At the PET-OMat-S (machine-learned potential) level, Cu2Ni3Co3 [Pmm2, No. 25] ((100)-plane biaxial strain: -1%) shows a strain energy per atom of 2.418 meV/atom and a direction-averaged in-plane stress σ_ip (positive for tension) of -3.544 GPa.

According to AM05, Li2HfMoO6 [R3] (+1.6% biaxial strain in the (0001) plane) has a strain energy per atom of 4.736 meV/atom and a direction-averaged in-plane stress σ_ip (positive for tension) of 4.483 GPa.